Simulation summary

Crystal, Symmetry, System, Functional, Remark, Lowest optical phonon at the zone centre (negative if imaginary) [cm⁻¹]
Sr2SiMnO6, "P-3m1, trigonal", -, CHGNet 0.3.0 (machine-learned potential), not the ground state, -75.57
CdZn2Se3, "P3m1, trigonal", +1.5% axial strain along [11-20] at fixed cross-section, PBE, -, 25.95